orthorhombic GaIr₄Mn₃ (Pmmm)
functional: DFT (r2SCAN)
avg. Bader vol. (Mn): 9.3 Å³
avg. Bader vol. (Ir): 18.4 Å³
avg. Bader vol. (Ga): 9.8 Å³

InHfTaO6 (P-31c)
functional: DFT (r2SCAN)
avg. Bader vol. (In): 12.0 Å³
avg. Bader vol. (Hf): 9.9 Å³
avg. Bader vol. (Ta): 9.0 Å³
avg. Bader vol. (O): 13.3 Å³

orthorhombic Au₆Cu₅Pt (Immm)
functional: DFT (r2SCAN)
avg. Bader vol. (Pt): 17.4 Å³
avg. Bader vol. (Cu): 10.9 Å³
avg. Bader vol. (Au): 17.7 Å³

AgPSe (Pnma)
functional: DFT (r2SCAN)
avg. Bader vol. (Ag): 22.4 Å³
avg. Bader vol. (P): 18.9 Å³
avg. Bader vol. (Se): 27.1 Å³

trigonal Cl₆CsNaU (P3̄1c)
functional: r2SCAN+U
avg. Bader vol. (Cs): 40.0 Å³
avg. Bader vol. (Na): 9.3 Å³
avg. Bader vol. (U): 19.1 Å³
avg. Bader vol. (Cl): 36.7 Å³

tetragonal Ge₃LaRh (I4mm)
functional: DFT (r2SCAN)
avg. Bader vol. (La): 21.8 Å³
avg. Bader vol. (Rh): 20.4 Å³
avg. Bader vol. (Ge): 19.0 Å³

Y2AgAu3 (P4mm)
functional: DFT (r2SCAN)
avg. Bader vol. (Y): 14.5 Å³
avg. Bader vol. (Ag): 21.7 Å³
avg. Bader vol. (Au): 25.1 Å³

tetragonal AgPdTe (P4/nmm)
functional: DFT (r2SCAN)
avg. Bader vol. (Ag): 19.1 Å³
avg. Bader vol. (Pd): 16.6 Å³
avg. Bader vol. (Te): 26.2 Å³

monoclinic AsBaN (C2/m)
functional: r2SCAN+rVV10
avg. Bader vol. (Ba): 28.3 Å³
avg. Bader vol. (As): 36.3 Å³
avg. Bader vol. (N): 14.5 Å³

monoclinic Mg₃Pt₇ (C2/m)
functional: DFT (r2SCAN)
avg. Bader vol. (Mg): 5.0 Å³
avg. Bader vol. (Pt): 19.7 Å³

cubic Ca₄Cu (Pm3̄m)
functional: DFT (r2SCAN)
avg. Bader vol. (Ca): 29.2 Å³
avg. Bader vol. (Cu): 68.7 Å³

orthorhombic In₅Y₆Zn (Cmmm)
functional: DFT (r2SCAN)
avg. Bader vol. (Y): 18.4 Å³
avg. Bader vol. (Zn): 27.6 Å³
avg. Bader vol. (In): 34.4 Å³

SrPdIn3 (Pnma)
functional: DFT (r2SCAN)
avg. Bader vol. (Sr): 20.8 Å³
avg. Bader vol. (Pd): 23.1 Å³
avg. Bader vol. (In): 27.0 Å³

rhombohedral Ag₃Al₆Zn₂ (R3̄m)
functional: DFT (r2SCAN)
avg. Bader vol. (Ag): 19.5 Å³
avg. Bader vol. (Zn): 17.4 Å³
avg. Bader vol. (Al): 13.8 Å³

monoclinic SnTe₃Y (C2/m)
functional: r2SCAN+rVV10
avg. Bader vol. (Y): 16.7 Å³
avg. Bader vol. (Sn): 27.7 Å³
avg. Bader vol. (Te): 40.5 Å³

monoclinic CsCuPbS₂ (P2/c)
functional: r2SCAN+rVV10
avg. Bader vol. (Cs): 39.6 Å³
avg. Bader vol. (Pb): 27.5 Å³
avg. Bader vol. (Cu): 17.5 Å³
avg. Bader vol. (S): 33.8 Å³